Simulation summary

Task: estimate the rev-vdW-DF2 result for Nb7S12 (space group C2/m).
Answer: energy of formation -1.28 eV/atom

Task: estimate the optPBE-vdW result for Ni2PtAgCu4 (space group Pmm2).
Answer: energy of formation 0.01 eV/atom

Q: What does optB86b-vdW give for HfZr3Au2 (space group P4mm) (remark: doubtful: it includes the strain energy of another functional's geometry)?
A: The energy of formation is -0.45 eV/atom.

Q: What does BLYP give for SrPb2Te2Se (space group No. 5) (remark: doubtful: it includes the strain energy of another functional's geometry)?
A: The energy of formation is -0.95 eV/atom.

Task: estimate the WC result for ZrRhAl5 (space group P4/mmm).
Answer: energy of formation -0.64 eV/atom

Task: estimate the HSE result for titanium monosilicide (TiSi) (space group No. 63) (remark: doubtful: it includes the strain energy of another functional's geometry).
Answer: energy of formation -0.82 eV/atom
In experiments on TiSi (orthorhombic, Pnma), the formation enthalpy is -39.2 kcal/mol.

Task: estimate the OFR2 result for FeCo2SiGe (space group No. 51) (remark: doubtful: it includes the strain energy of another functional's geometry).
Answer: energy of formation -0.26 eV/atom

Q: What does HSE give for silver mercury indium sulfide (AgHg2InS4) (space group No. 8) (remark: doubtful: it includes the strain energy of another functional's geometry)?
A: The energy of formation is -0.38 eV/atom.

Q: What does SevenNet-0+D3(BJ) (machine-learned potential) give for a sheet of KSnFI2 (space group P21/m) (1 layer)?
A: The energy of formation is -1.62 eV/atom.

Q: What does GGA-PBEsol give for the Ba-Cu-Ga compound BaCuGa3 (space group No. 107)?
A: The energy of formation is -0.38 eV/atom.

Task: estimate the MACE-MPA-0 (machine-learned potential) result for the Hf-Cr-Rh compound Hf2CrRh (space group No. 123).
Answer: energy of formation -0.45 eV/atom

Task: estimate the LDA result for In2GeS (space group No. 122) (remark: doubtful: it includes the strain energy of another functional's geometry).
Answer: energy of formation -0.24 eV/atom

Q: What does PET-OMat-S (machine-learned potential) give for the Co-Ni-Cu compound CoNiCu (space group No. 129)?
A: The energy of formation is 0.01 eV/atom.

Q: What does revTPSS give for Y2VAsO8 (space group No. 119)?
A: The energy of formation is -2.69 eV/atom.

Q: What does r²SCAN give for AgNCO (space group R-3)?
A: The energy of formation is 0.33 eV/atom.

Task: estimate the r2SCAN+rVV10 result for BaO6Cl2 (space group No. 43) (remark: doubtful: it includes the strain energy of another functional's geometry).
Answer: energy of formation -0.93 eV/atom
In experiments on BaO6Cl2 (phase not stated), the formation enthalpy is -755 kJ/mol.